compound; space group; case; functional; remark; result; experiment
tetragonal CaO₂RuSe; #123; at 5 GPa; DFT-LDA; -; cell volume per atom 14.7 Å³/atom; -
orthorhombic GeSi₇; #38; at 6 GPa; Tersoff (force field); without LO-TO splitting; top zone-centre optical mode 568 cm^-1; -
monoclinic GeSiW; #8; [010] axis strained uniaxially by +3%; DFT (PBEsol); -; "density of states N(E) averaged over approximately EF ± 0.2 eV 0.158 states/eV per atom; strain energy 15.75 meV/atom; axial stress under uniaxial loading (tensile positive) 11.64 GPa"; -
monoclinic AlGaLi₂O₄; #12; (001) plane strained biaxially by +2%; DFT (PBEsol); -; "strain energy 5.262 meV/atom; mean biaxial stress (tension positive) 4.715 GPa"; -
orthorhombic SiTi; #65; -; rSCAN; -; density of states N(E) averaged over approximately EF ± 0.2 eV 0.496 states/eV per atom; -
VWN2; Pmm2; at 2.5 GPa; DFT (PBE); -; "density of states N(E) averaged over approximately EF ± 0.2 eV 0.471 states/eV per atom; Fermi velocity averaged over the Fermi surface 4.039 10⁵ m/s"; -
orthorhombic BrFLi₂; #59; -; DFT (PBE); -; ΔEf -2.13 eV per atom; -
rhombohedral C₂TaW; #166; (101̄0) plane strained biaxially by -4.5%; PET-MAD-S 1.6 (machine-learned potential); -; "strain energy 68.78 meV/atom; mean biaxial stress (tension positive) -25.75 GPa"; -
LaPtSi; I41md; -; DFT (PBE); -; ΔEf -1.16 eV per atom; -
CaFe2S4; I41/amd; -; DFT (PBE); -; "density 3.590 g/cm³; mean nearest-neighbor separation 2.379 Å; lattice constant a 6.804 Å; lattice parameter c 11.19 Å; average distance from the S site to its 4 nearest neighbors 2.414 Å"; -
YAlO3; R-3c; -2% biaxial strain in the (0001) plane; DFT (PBE); -; "lattice constant a 5.193 Å; lattice parameter c 12.87 Å; density 5.433 g/cm³; mean nearest-neighbor separation 1.949 Å; shortest Y–neighbor distance in the first coordination shell 2.221 Å; first-shell Y bond distance (max.) 2.221 Å"; unstrained YAlO3 (Pnma): density = 5.37 g/cm³ (298 K, Ce-activated)
SmMn6Ge6; P6/mmm; -; DFT (PBE); -; cell volume per atom 14.8 Å³/atom; -
orthorhombic Al₃As₂GaN₂; #42; +4.5% shear deformation between [001] and [010]; vdW-DF-C09; -; calculated bandgap energy 0.00 eV; -
triclinic Al₂Ge₄O₁₁; #2; [010] axis strained uniaxially by +0.5%; HSE06@PBE; -; calculated minimum vertical band gap 4.209 eV; -
LaYAlGaO6; R3; -; DFT (PBE); -; cell volume per atom 11.4 Å³/atom; -
Ge₂SSe; -; isolated sheet, in-plane εxx = εyy = +2.4%; DFT (PBEsol); -; ionization potential 4.79 eV; -